Simulation summary

Task: estimate the r2SCAN+rVV10 result for Ti₃Ag₂Al intermetallic [P4/mmm, tetragonal].
Answer: ΔEf -0.09 eV atom⁻¹